Simulation summary

| Crystal | System | Method | Remark | Intrinsic barrier from the adsorbed state [eV] | Energy of the TS referenced to the separated reactants [eV] | Reverse activation barrier, E$_a$,rev [eV] | Effective barrier, defined as the largest rise from any state to a later state [eV] |
|---|---|---|---|---|---|---|---|
| amorphous SiO$_2$ with 4.1 F/nm² | etch step (*O)2SiF2 + CF3(g) → (*O)SiF2(CF3) + *O• (CF3• breaking the Si-O back bond, from the Si side; once the site has reacted with 1 HF), Si site with initial d(Si–F) = 1.56, 1.57 Å and d(Si–O) = 1.60, 1.60 Å, 1.45 nm² supercell | rev-vdW-DF2//r2SCAN+rVV10 | r2SCAN+rVV10 missed its lab check on barriers; one patch of a glass that a learned potential made; one site of one small amorphous model; semilocal DFT tends to lower or remove radicals' barriers; the surface is metastable, as it has a lower form | 2.33 | 2.15 | -0.01 | 2.34 |